Computed values

compound  space group  theory  result
CaHg2  P6/mmm  r²SCAN  electric field gradient (EFG) Vzz at calcium nuclei -0.05 ×10²¹ V/m²; asymmetry parameter of the electric field gradient at Ca 0.00; Ca quadrupolar coupling constant CQ (absolute value) 0.050 MHz; highest-frequency Ca NQR line 0.011 MHz
AgBiS₂ (silver bismuth sulfide)  R-3m  r²SCAN  electric field gradient (EFG) Vzz at sulfur nuclei -0.33 ×10²¹ V/m²; asymmetry parameter of the electric field gradient at S 0.00; S quadrupolar coupling constant CQ (absolute value) 0.556 MHz; highest-frequency S NQR line 0.278 MHz
TlSiF₅  Imm2  r²SCAN  electric field gradient (EFG) Vzz at thallium nuclei -7.09 ×10²¹ V/m²; asymmetry parameter of the electric field gradient at Tl 0.08; electric field gradient (EFG) Vzz at silicon nuclei -0.86 ×10²¹ V/m²; asymmetry parameter of the electric field gradient at Si 0.99
AcSi₃N₅  P2₁2₁2₁  r²SCAN  electric field gradient (EFG) Vzz at actinium nuclei 39.5 ×10²¹ V/m²; asymmetry parameter of the electric field gradient at Ac 0.17
SrTm2O4  Pnma  r²SCAN  electric field gradient (EFG) Vzz at strontium nuclei -2.85 ×10²¹ V/m²; asymmetry parameter of the electric field gradient at Sr 0.31; Sr quadrupolar coupling constant CQ (absolute value) 21.0 MHz; highest-frequency Sr NQR line 3.48 MHz
TlNiPu₂S₄ (thallium nickel plutonium sulfide)  Cmcm  r²SCAN  electric field gradient (EFG) Vzz at thallium nuclei 3.76 ×10²¹ V/m²; asymmetry parameter of the electric field gradient at Tl 0.38
Ba₂RhCuGa₆ intermetallic  R-3m  r²SCAN  electric field gradient (EFG) Vzz at copper nuclei 1.59 ×10²¹ V/m²; asymmetry parameter of the electric field gradient at Cu 0.00; Cu quadrupolar coupling constant CQ (absolute value) 8.44 MHz; highest-frequency Cu NQR line 4.22 MHz; electric field gradient (EFG) Vzz at gallium nuclei -8.42 ×10²¹ V/m²; asymmetry parameter of the electric field gradient at Ga 0.35
Co3RhSb4  P2/m  r²SCAN  electric field gradient (EFG) Vzz at rhodium nuclei -6.07 ×10²¹ V/m²; asymmetry parameter of the electric field gradient at Rh 0.06
La₂Ni₄ZnGe₃ (lanthanum nickel zinc germanide)  P-4m2  r²SCAN  electric field gradient (EFG) Vzz at lanthanum nuclei -4.23 ×10²¹ V/m²; asymmetry parameter of the electric field gradient at La 0.07; La quadrupolar coupling constant CQ (absolute value) 21.1 MHz; highest-frequency La NQR line 4.51 MHz; electric field gradient (EFG) Vzz at zinc nuclei 3.17 ×10²¹ V/m²; asymmetry parameter of the electric field gradient at Zn 0.00
LuCu₅ intermetallic  F-43m  r²SCAN  electric field gradient (EFG) Vzz at lutetium nuclei 0.00 ×10²¹ V/m²
Ta₃PdCu intermetallic  I4mm  r²SCAN  electric field gradient (EFG) Vzz at palladium nuclei -2.42 ×10²¹ V/m²; asymmetry parameter of the electric field gradient at Pd 0.00; Pd quadrupolar coupling constant CQ (absolute value) 38.6 MHz; highest-frequency Pd NQR line 11.6 MHz; electric field gradient (EFG) Vzz at copper nuclei -0.45 ×10²¹ V/m²; asymmetry parameter of the electric field gradient at Cu 0.00
CaGaSbO₅  C2/c  r²SCAN  electric field gradient (EFG) Vzz at calcium nuclei 6.03 ×10²¹ V/m²; asymmetry parameter of the electric field gradient at Ca 0.19; Ca quadrupolar coupling constant CQ (absolute value) 5.95 MHz; highest-frequency Ca NQR line 1.27 MHz; electric field gradient (EFG) Vzz at gallium nuclei 3.10 ×10²¹ V/m²; asymmetry parameter of the electric field gradient at Ga 0.68
Ca2Co(CN)2  Ibam  r²SCAN  electric field gradient (EFG) Vzz at calcium nuclei 2.09 ×10²¹ V/m²; asymmetry parameter of the electric field gradient at Ca 0.09; Ca quadrupolar coupling constant CQ (absolute value) 2.06 MHz; highest-frequency Ca NQR line 0.441 MHz; electric field gradient (EFG) Vzz at cobalt nuclei -6.53 ×10²¹ V/m²; asymmetry parameter of the electric field gradient at Co 0.01
Na₃Ni₂ScO₆ (sodium nickel scandium oxide)  C2/m  r2SCAN+U  electric field gradient (EFG) Vzz at nickel nuclei -4.51 ×10²¹ V/m²; asymmetry parameter of the electric field gradient at Ni 0.09; Ni quadrupolar coupling constant CQ (absolute value) 17.7 MHz; highest-frequency Ni NQR line 8.84 MHz; electric field gradient (EFG) Vzz at scandium nuclei 5.29 ×10²¹ V/m²; asymmetry parameter of the electric field gradient at Sc 0.84
CaNi₄P₂ (calcium nickel phosphide)  P4₂/mnm  r²SCAN  electric field gradient (EFG) Vzz at calcium nuclei -1.76 ×10²¹ V/m²; asymmetry parameter of the electric field gradient at Ca 0.15; Ca quadrupolar coupling constant CQ (absolute value) 1.74 MHz; highest-frequency Ca NQR line 0.372 MHz; electric field gradient (EFG) Vzz at nickel nuclei -1.79 ×10²¹ V/m²; asymmetry parameter of the electric field gradient at Ni 0.69
SrCo₂Sb₂ (strontium cobalt antimonide)  I4/mmm  r²SCAN  electric field gradient (EFG) Vzz at strontium nuclei -2.27 ×10²¹ V/m²; asymmetry parameter of the electric field gradient at Sr 0.00; Sr quadrupolar coupling constant CQ (absolute value) 16.7 MHz; highest-frequency Sr NQR line 2.79 MHz; electric field gradient (EFG) Vzz at cobalt nuclei -3.97 ×10²¹ V/m²; asymmetry parameter of the electric field gradient at Co 0.00
Zn2TeF8  C2/m  r²SCAN  electric field gradient (EFG) Vzz at zinc nuclei -2.64 ×10²¹ V/m²; asymmetry parameter of the electric field gradient at Zn 0.70; Zn quadrupolar coupling constant CQ (absolute value) 7.79 MHz; highest-frequency Zn NQR line 2.17 MHz; electric field gradient (EFG) Vzz at tellurium nuclei 5.39 ×10²¹ V/m²; asymmetry parameter of the electric field gradient at Te 0.47
Rb2InSnBr5  Cmc21  r2SCAN+rVV10  electric field gradient (EFG) Vzz at indium nuclei 2.46 ×10²¹ V/m²; asymmetry parameter of the electric field gradient at In 0.89; In quadrupolar coupling constant CQ (absolute value) 45.9 MHz; highest-frequency In NQR line 7.14 MHz; electric field gradient (EFG) Vzz at tin nuclei -3.03 ×10²¹ V/m²; asymmetry parameter of the electric field gradient at Sn 0.90
SrY₂Ag₂Al₇ intermetallic  R-3m  r²SCAN  electric field gradient (EFG) Vzz at silver nuclei -3.91 ×10²¹ V/m²; asymmetry parameter of the electric field gradient at Ag 0.00
DyFeSi  P4/nmm  r²SCAN  electric field gradient (EFG) Vzz at iron nuclei -0.39 ×10²¹ V/m²; asymmetry parameter of the electric field gradient at Fe 0.74; electric field gradient (EFG) Vzz at silicon nuclei 0.58 ×10²¹ V/m²; asymmetry parameter of the electric field gradient at Si 0.72
C40H28N2NiO6  P-1  r2SCAN+rVV10  electric field gradient (EFG) Vzz at nitrogen nuclei -7.37 ×10²¹ V/m²; asymmetry parameter of the electric field gradient at N 0.27; N quadrupolar coupling constant CQ (absolute value) 3.64 MHz; highest-frequency N NQR line 2.97 MHz; electric field gradient (EFG) Vzz at nickel nuclei -1.92 ×10²¹ V/m²; asymmetry parameter of the electric field gradient at Ni 0.52
La₂ScAu₃Ga₄ intermetallic  P-4m2  r²SCAN  electric field gradient (EFG) Vzz at lanthanum nuclei 8.95 ×10²¹ V/m²; asymmetry parameter of the electric field gradient at La 0.73; La quadrupolar coupling constant CQ (absolute value) 44.6 MHz; highest-frequency La NQR line 9.02 MHz; electric field gradient (EFG) Vzz at scandium nuclei -0.83 ×10²¹ V/m²; asymmetry parameter of the electric field gradient at Sc 0.00
NaAuSnTe₂ (sodium gold tin telluride)  P2/c  r2SCAN+rVV10  electric field gradient (EFG) Vzz at tellurium nuclei -37.2 ×10²¹ V/m²; asymmetry parameter of the electric field gradient at Te 0.60
RbU(SO4)2  P63/mmc  r2SCAN+U  electric field gradient (EFG) Vzz at rubidium nuclei 1.46 ×10²¹ V/m²; asymmetry parameter of the electric field gradient at Rb 0.00; Rb quadrupolar coupling constant CQ (absolute value) 4.71 MHz; highest-frequency Rb NQR line 2.36 MHz; electric field gradient (EFG) Vzz at sulfur nuclei 0.72 ×10²¹ V/m²; asymmetry parameter of the electric field gradient at S 0.00